DFT results

We ran r²SCAN+U on Na₄Ni₃FeO₈ [R3̄m, #166] and found that its average volume per atom is 10.1 A^3/atom.
When Hf₅Sn₂Te₂Se₁₀ [Pm, #6] is calculated with r²SCAN+rVV10, the average volume per atom is 27.5 A^3/atom.
We ran r²SCAN+rVV10 on LaSc₂S₄ [Cmcm, #63] and found that its average volume per atom is 21.0 A^3/atom.
When MgMnSiO4 [Pc] is calculated with DFT (PBE), the average volume per atom is 13.4 A^3/atom.